First-principles data

We ran optB88-vdW//r2SCAN+rVV10 on the reaction MoCl5 → MoCl4* + Cl* at a full inhibitor layer of 1,2-ethanedithiol (bound by ethanedithiol + OH* → C2H5S2* + H2O; 2.7 per nm²) on OH-terminated amorphous Al2O3 (7.2 OH nm⁻²) (1.11 nm² surface unit cell) (remark: not checked against measurements; from a constrained structure, not a true saddle; one patch of a glass that a learned potential made; the slab has a lower form) and found that its saddle-point energy relative to the isolated reactants is -0.27 eV, its activation barrier from the adsorbed state is 1.18 eV and its change in transition-state energy due to the inhibitor (inhibited − uninhibited, most favorable site on each) is 1.31 eV. We ran optB88-vdW//r2SCAN+rVV10 on the reaction MoCl5 → MoCl4* + Cl* at a full inhibitor layer of butyltrihydroxysilane (bound by Si(nBu)(OH)3 → SiC4H11O3* + ½ H2; 5.2 per nm²), less one molecule per cell, on bare Mo(110) (1.54 nm² cell) (remark: not checked against measurements; the reference layer relaxed to a lower form; the top is only an upper limit; the top may be a constrained point on the way into the layer) and found that its saddle-point energy relative to the isolated reactants is -0.21 eV. We ran r2SCAN+rVV10 on the reaction Ru(EtCp)* + H2 → RuH* + EtCpH on methylated amorphous SiO2 (a model of SiOCH), with 2.8 Si-CH3 and 1.4 OH per nm², carrying the product of O-H* + Ru(EtCp)(NC4H4) → O-Ru(EtCp)* + pyrrole (1.45 nm² surface unit cell) (remark: not checked against measurements; from a constrained structure, not a true saddle; one patch of a glass that a learned potential made; the reference surface relaxed to a lower form; the slab may have a lower form) and found that its saddle-point energy relative to the isolated reactants is 0.50 eV. We ran HSE06-D3(BJ)//r2SCAN+rVV10 on the reaction [C5H7O2]* + TiCl4 → Cl* + [C5H7O2]TiCl3* at a full inhibitor layer of acetylacetone (enol) (bound by Hacac + OH* → C5H7O2* + H2O; 2.0 per nm²), less one molecule per cell, on OH-terminated amorphous TiO2 (4.1 OH nm⁻²) (1.46 nm² surface unit cell) (remark: not checked against measurements; from a constrained structure, not a true saddle; one patch of a glass that a learned potential made) and found that its saddle-point energy relative to the isolated reactants is -0.54 eV and its activation barrier from the adsorbed state is 0.68 eV. We ran rev-vdW-DF2//r2SCAN+rVV10 on the reaction [C2H5O]* + Hf(MeCp)2Me(OMe) → Me* + [C2H5O]Hf(MeCp)2(OMe) (Hf(MeCp)2Me(OMe) = methoxo(methyl)bis(methylcyclopentadienyl)hafnium) at a full inhibitor layer of ethanol (bound by EtOH + OH* → C2H5O* + H2O; 5.9 per nm²), less one molecule per cell, on OH-terminated amorphous HfO2 (6.7 OH nm⁻²) (1.19 nm² surface unit cell) (remark: not checked against measurements; from a constrained structure, not a true saddle; one patch of a glass that a learned potential made) and found that its saddle-point energy relative to the isolated reactants is 2.19 eV and its activation barrier from the adsorbed state is 3.00 eV. When the reaction HfCp(NMe2)3 → C11H22HfN3* + H* (by C-H scission; HfCp(NMe2)3 = (cyclopentadienyl)tris(dimethylamido)hafnium) at a full inhibitor layer of thiophene (bound by thiophene → C4H3S* + ½ H2; 4.7 per nm²) on clean Cu(111) surface (1.48 nm² surface unit cell) is calculated with r2SCAN+rVV10 (remark: not checked against measurements), the saddle-point energy relative to the isolated reactants is 1.38 eV, the activation barrier from the adsorbed state is 2.08 eV and the change in transition-state energy due to the inhibitor (inhibited − uninhibited, most favorable site on each) is 2.02 eV. We ran optB88-vdW//r2SCAN+rVV10 on the reaction MoCl5 → MoCl4* + Cl* at a full inhibitor layer of (3-aminopropyl)triethoxysilane (bound by APTES → SiC7H18NO2* + C2H5O*; 1.3 per nm²) on clean W(110) surface (1.48 nm² surface unit cell) (remark: not checked against measurements; from a constrained structure, not a true saddle; the reference layer relaxed to a lower form) and found that its saddle-point energy relative to the isolated reactants is -4.12 eV and its change in transition-state energy due to the inhibitor (inhibited − uninhibited, most favorable site on each) is 1.88 eV. We ran optB88-vdW//r2SCAN+rVV10 on the reaction NiCp2 → C10H9Ni* + H* (by C-H scission; NiCp2 = bis(cyclopentadienyl)nickel) at a full inhibitor layer of (dimethylamino)trimethylsilane (bound by SiMe3(NMe2) → SiC5H14N* + ½ H2; 1.9 per nm²) on clean Ru(0001) surface (1.57 nm² surface unit cell) (remark: not checked against measurements; the inhibitors move aside, over an unknown barrier; the top may be a constrained point on the way into the layer) and found that its saddle-point energy relative to the isolated reactants is -0.09 eV and its change in transition-state energy due to the inhibitor (inhibited − uninhibited, most favorable site on each) is 3.14 eV. When the reaction MoOCl4 → MoCl4* + O* on clean Rh(111) surface (0.99 nm² surface unit cell) is calculated with r2SCAN+rVV10 (remark: this method missed its lab check on barriers; a lower path may exist; r2SCAN+rVV10's magnetism here may be an artefact), the saddle-point energy relative to the isolated reactants is -3.21 eV. When the reaction O-[C3H9Si]* + Hf(NMe2)4 → O-Hf(NMe2)3* + [C3H9Si]NMe2 (Hf(NMe2)4 = tetrakis(dimethylamido)hafnium) at a full inhibitor layer of (dimethylamino)trimethylsilane (bound by SiMe3(NMe2) + H* → SiC3H9* + C2H7N; 3.4 per nm²) on 2×1 reconstruction of Si(100) with one OH and one H coadsorbed on each dimer and OH at the same end of every dimer in a row (1.18 nm² surface unit cell) is calculated with r2SCAN+rVV10 (remark: not checked against measurements; from a constrained structure, not a true saddle), the saddle-point energy relative to the isolated reactants is 3.73 eV and the activation barrier from the adsorbed state is 4.31 eV. When the reaction [C4H9O3P]* + Hf(NMe2)4 → NMe2* + [C4H9O3P]Hf(NMe2)3* (Hf(NMe2)4 = tetrakis(dimethylamido)hafnium) at a full inhibitor layer of butylphosphonic acid (bound by BuPO3H2 → PC4H10O3* + H*; 2.8 per nm²), less one molecule per cell, on wurtzite-type CoO(0001) surface with a bridging OH coverage of 5.7 nm⁻² (model of the native oxide of Co) (1.40 nm² surface unit cell) is calculated with r2SCAN+rVV10 (remark: not checked against measurements; from a constrained structure, not a true saddle), the saddle-point energy relative to the isolated reactants is -0.26 eV. We ran HSE06-D3(BJ)//r2SCAN+rVV10 on the reaction MoOCl4* + H2 → MoHOCl3* + HCl on amorphous MoO3 with 4.1 OH per nm² (a model of molybdenum's native oxide), carrying the product of O-H* + MoCl5 → O-MoCl4* + HCl (with that O pulled off the surface) (1.46 nm² surface unit cell) (remark: not checked against measurements; an approximate top, which may be no true saddle; one patch of a glass that a learned potential made; the precursor's own reaction is doubtful) and found that its saddle-point energy relative to the isolated reactants is 1.29 eV.